Simulation summary

r²SCAN predicts that La8Co2Rh3 (space group C2/m, monoclinic) has a nearest neighbours (La–Co) of 2.63 Å and a nearest neighbours (La–Rh) of 2.78 Å.
r²SCAN predicts that YNi2Al3 (space group P6/mmm) has a nearest neighbours (Ni–Al) of 2.47 Å and a nearest neighbours (Y–Ni) of 2.81 Å.